First-principles data

Calculations on a phosphorus vacancy near the interface of Al2O3 with the In-terminated (001) surface of InP (1.9 Å into the InP from interface 2, the lower cation-terminated (001) face of InP against Al2O3, at a site bonded to 4 In) with HSE (remark: one site in one model; one charge is only metastable; includes a wider rearrangement of the stack; this method missed its lab check) yield a transition level above valence band of InP (0/-1) of 1.89 eV, a transition level below conduction band of InP (0/-1) of -0.57 eV, a transition level above valence band of amorphous Al2O3 (0/-1) of 3.19 eV, a transition level below conduction band of amorphous Al2O3 (0/-1) of 2.25 eV, a transition level above valence band of InP (0/-3) of 1.82 eV and a transition level below conduction band of InP (0/-3) of -0.50 eV.